formula	space group	functional	result
Mg2RuRhAs2	Ibam	r2SCAN	absolute value of eQV_zz/h at the ruthenium nucleus 37.2 MHz; Ru NQR frequency ν_NQR (highest line) 11.1 MHz; Vzz at the Rh nucleus 3.21 ×10²¹ V/m²; asymmetry parameter of the electric field gradient at Rh 0.47; Vzz at the As nucleus -12.2 ×10²¹ V/m²; asymmetry parameter of the electric field gradient at As 0.10
RbSr2IO6	P21/c	r2SCAN	absolute value of eQV_zz/h at the strontium nucleus 48.1 MHz; Sr NQR frequency ν_NQR (highest line) 7.52 MHz; Vzz at the I nucleus -1.40 ×10²¹ V/m²; asymmetry parameter of the electric field gradient at I 0.85; absolute value of eQV_zz/h at the iodine nucleus 23.4 MHz; I NQR frequency ν_NQR (highest line) 6.33 MHz
SrPt2B	P6222	r2SCAN	absolute value of eQV_zz/h at the boron nucleus 1.05 MHz; B NQR frequency ν_NQR (highest line) 0.560 MHz
CsKGeSe2S	C2/m, #12	r2SCAN+rVV10	absolute value of eQV_zz/h at the potassium nucleus 1.23 MHz; K NQR frequency ν_NQR (highest line) 0.650 MHz; Vzz at the Ge nucleus -8.92 ×10²¹ V/m²; asymmetry parameter of the electric field gradient at Ge 0.79; absolute value of eQV_zz/h at the germanium nucleus 42.3 MHz; Ge NQR frequency ν_NQR (highest line) 6.68 MHz
Ba2CaTe2	P4/mbm, #127	r2SCAN+rVV10	absolute value of eQV_zz/h at the calcium nucleus 2.59 MHz; Ca NQR frequency ν_NQR (highest line) 0.555 MHz; Vzz at the Te nucleus 7.78 ×10²¹ V/m²; asymmetry parameter of the electric field gradient at Te 0.79
Sc2Mg2Ag	I4/mmm	r2SCAN	absolute value of eQV_zz/h at the magnesium nucleus 0.532 MHz; Mg NQR frequency ν_NQR (highest line) 0.160 MHz; Vzz at the Ag nucleus 1.42 ×10²¹ V/m²; asymmetry parameter of the electric field gradient at Ag 0.00
MoMnGe	I4/mmm, #139	r2SCAN	absolute value of eQV_zz/h at the manganese nucleus 31.9 MHz; Mn NQR frequency ν_NQR (highest line) 8.64 MHz; Vzz at the Ge nucleus 1.05 ×10²¹ V/m²; asymmetry parameter of the electric field gradient at Ge 0.00; absolute value of eQV_zz/h at the germanium nucleus 4.98 MHz; Ge NQR frequency ν_NQR (highest line) 0.830 MHz
CsNaMnS3	Cmcm, #63	r2SCAN+rVV10	absolute value of eQV_zz/h at the sodium nucleus 1.19 MHz; Na NQR frequency ν_NQR (highest line) 0.624 MHz; Vzz at the Mn nucleus 1.27 ×10²¹ V/m²; asymmetry parameter of the electric field gradient at Mn 0.41; absolute value of eQV_zz/h at the manganese nucleus 10.2 MHz; Mn NQR frequency ν_NQR (highest line) 2.95 MHz
V2CrAs4	C2/m, #12	r2SCAN	absolute value of eQV_zz/h at the chromium nucleus 3.32 MHz; Cr NQR frequency ν_NQR (highest line) 1.70 MHz
VNi4Zn	C2/m, #12	r2SCAN	absolute value of eQV_zz/h at the zinc nucleus 7.89 MHz; Zn NQR frequency ν_NQR (highest line) 2.34 MHz
CsRbPuBr6	Cc, #9	r2SCAN+U	absolute value of eQV_zz/h at the rubidium nucleus 1.49 MHz; Rb NQR frequency ν_NQR (highest line) 0.790 MHz
Ti5B2As	I4/mcm, #140	r2SCAN	absolute value of eQV_zz/h at the arsenic nucleus 44.9 MHz; As NQR frequency ν_NQR (highest line) 22.5 MHz
K2CaZrSe4	P2/m, #10	r2SCAN+rVV10	absolute value of eQV_zz/h at the zirconium nucleus 27.6 MHz; Zr NQR frequency ν_NQR (highest line) 8.23 MHz
Cu(HSeO3)2	P2_1/c, #14	r2SCAN+U	absolute value of eQV_zz/h at the hydrogen nucleus 0.195 MHz; H NQR frequency ν_NQR (highest line) 0.154 MHz; Vzz at the Se nucleus -38.5 ×10²¹ V/m²; asymmetry parameter of the electric field gradient at Se 0.38
Rb3Tl4InI8	R-3m, #166	r2SCAN+rVV10	absolute value of eQV_zz/h at the indium nucleus 7.90 MHz; In NQR frequency ν_NQR (highest line) 1.32 MHz
Ba2Pt6InAl	R-3m, #166	r2SCAN	absolute value of eQV_zz/h at the indium nucleus 428 MHz; In NQR frequency ν_NQR (highest line) 71.4 MHz; Vzz at the Al nucleus 5.34 ×10²¹ V/m²; asymmetry parameter of the electric field gradient at Al 0.00; absolute value of eQV_zz/h at the aluminum nucleus 18.9 MHz; Al NQR frequency ν_NQR (highest line) 5.68 MHz
Zr3NiIr2Ga3	P-62m, #189	r2SCAN	absolute value of eQV_zz/h at the nickel nucleus 15.1 MHz; Ni NQR frequency ν_NQR (highest line) 7.57 MHz; Vzz at the Ga nucleus 4.08 ×10²¹ V/m²; asymmetry parameter of the electric field gradient at Ga 0.72; absolute value of eQV_zz/h at the gallium nucleus 16.9 MHz; Ga NQR frequency ν_NQR (highest line) 9.13 MHz
LaPd4In8	I4/mmm, #139	r2SCAN	absolute value of eQV_zz/h at the palladium nucleus 69.2 MHz; Pd NQR frequency ν_NQR (highest line) 20.7 MHz
HfZrAuN	Cmcm, #63	r2SCAN	absolute value of eQV_zz/h at the zirconium nucleus 18.0 MHz; Zr NQR frequency ν_NQR (highest line) 4.99 MHz; Vzz at the N nucleus 0.39 ×10²¹ V/m²; asymmetry parameter of the electric field gradient at N 0.08; absolute value of eQV_zz/h at the nitrogen nucleus 0.195 MHz; N NQR frequency ν_NQR (highest line) 0.150 MHz
NaNiIO6	P312	r2SCAN	absolute value of eQV_zz/h at the nickel nucleus 3.39 MHz; Ni NQR frequency ν_NQR (highest line) 1.70 MHz; Vzz at the I nucleus 4.22 ×10²¹ V/m²; asymmetry parameter of the electric field gradient at I 0.00; absolute value of eQV_zz/h at the iodine nucleus 70.2 MHz; I NQR frequency ν_NQR (highest line) 21.1 MHz
Ca5Ga2Bi	I4/mcm, #140	r2SCAN	absolute value of eQV_zz/h at the bismuth nucleus 25.5 MHz; Bi NQR frequency ν_NQR (highest line) 4.25 MHz
AlCrSe3	Pnma	r2SCAN	absolute value of eQV_zz/h at the chromium nucleus 3.06 MHz; Cr NQR frequency ν_NQR (highest line) 1.65 MHz
Zn2MnTaO6	P1, #1	r2SCAN+U	absolute value of eQV_zz/h at the tantalum nucleus 1207 MHz; Ta NQR frequency ν_NQR (highest line) 257 MHz
Li2BiSbSe4	P2/m, #10	r2SCAN	absolute value of eQV_zz/h at the antimony nucleus 20.5 MHz; Sb NQR frequency ν_NQR (highest line) 6.09 MHz
Ba2ZnGa3Sn4	P-4m2, #115	r2SCAN	absolute value of eQV_zz/h at the zinc nucleus 1.83 MHz; Zn NQR frequency ν_NQR (highest line) 0.548 MHz
LaNiPdSnAs	P4/nmm, #129	r2SCAN	absolute value of eQV_zz/h at the arsenic nucleus 64.3 MHz; As NQR frequency ν_NQR (highest line) 32.2 MHz
C7H6CuIN4	P-1	r2SCAN+rVV10	absolute value of eQV_zz/h at the iodine nucleus 436 MHz; I NQR frequency ν_NQR (highest line) 127 MHz
CaZnAsCl	R-3m, #166	r2SCAN+rVV10	absolute value of eQV_zz/h at the zinc nucleus 2.79 MHz; Zn NQR frequency ν_NQR (highest line) 0.836 MHz; Vzz at the As nucleus -1.61 ×10²¹ V/m²; asymmetry parameter of the electric field gradient at As 0.00; absolute value of eQV_zz/h at the arsenic nucleus 12.1 MHz; As NQR frequency ν_NQR (highest line) 6.05 MHz
Ca2Pd3Zn	R-3m	r2SCAN	absolute value of eQV_zz/h at the palladium nucleus 196 MHz; Pd NQR frequency ν_NQR (highest line) 54.4 MHz; Vzz at the Zn nucleus -6.64 ×10²¹ V/m²; asymmetry parameter of the electric field gradient at Zn 0.00; absolute value of eQV_zz/h at the zinc nucleus 19.6 MHz; Zn NQR frequency ν_NQR (highest line) 5.88 MHz
Ca2Ni2Zn	Immm	r2SCAN	absolute value of eQV_zz/h at the nickel nucleus 16.4 MHz; Ni NQR frequency ν_NQR (highest line) 8.76 MHz; Vzz at the Zn nucleus 6.41 ×10²¹ V/m²; asymmetry parameter of the electric field gradient at Zn 0.85; absolute value of eQV_zz/h at the zinc nucleus 18.9 MHz; Zn NQR frequency ν_NQR (highest line) 5.12 MHz
NiVTe5	Cmcm, #63	r2SCAN+rVV10	absolute value of eQV_zz/h at the vanadium nucleus 1.02 MHz; V NQR frequency ν_NQR (highest line) 0.203 MHz
ZrNi2P2	P-3m1	r2SCAN	absolute value of eQV_zz/h at the nickel nucleus 12.9 MHz; Ni NQR frequency ν_NQR (highest line) 6.43 MHz; Vzz at the P nucleus -0.01 ×10²¹ V/m²